{"compound": "Hg4MgTe5", "space_group": "I-4", "method": "HSE06", "formation enthalpy [eV/atom]": -0.43}
{"compound": "Rb2GeTeO6", "space_group": "R3", "method": "r2SCAN", "r2SCAN-calculated ε_inf": 3.11}
{"compound": "Ti2P", "space_group": "P-62m", "system": "(10-10) surface", "method": "r2SCAN", "remark": "on (10−10), nearest to Ti", "ΔE‡_diss(H2O*, r²SCAN) [eV]": 0.10, "r2SCAN TS energy for H2O dissociation relative to the gas-phase molecule and clean surface [eV]": -0.862}
{"compound": "Cu4MnTe4", "space_group": "C2/m", "method": "r2SCAN", "formation enthalpy [eV/atom]": -0.15}
{"compound": "K2BaTa2O7", "space_group": "I4/mmm", "method": "r2SCAN+rVV10", "cell volume per atom [Å3/atom]": 14.6}
{"compound": "BiNa5O5", "space_group": "C2/m", "method": "r2SCAN", "calculated density [g/cc]": 4.46, "formation energy with respect to competing phases [meV atom⁻¹]": -24, "cohesive energy (E_coh) [eV/atom]": 3.50}
{"compound": "Pb2Li2S3", "space_group": "C2/m", "method": "HSE06+D3", "calculated direct gap E_g^dir [eV]": 1.53, "calculated density [g/cc]": 5.96, "formation energy with respect to competing phases [meV atom⁻¹]": 43}
{"compound": "Sc2AsSe", "space_group": "R-3m", "method": "r2SCAN", "calculated band gap [eV]": 0.00}